Crystal, Theory, Remark, pKa value at 25 °C
reaction [NiF2(H2O)4](aq) ⇌ [NiF2(OH)(H2O)3]⁻(aq) + H⁺(aq), PBE0-D3(BJ)/SMD//B3LYP-D4 with no outer waters and a literature proton hydration energy, the same calculation in ωB97M-V/SMD missed its lab check; the method's mean absolute error on like measurements is 4.1 log units, 16.2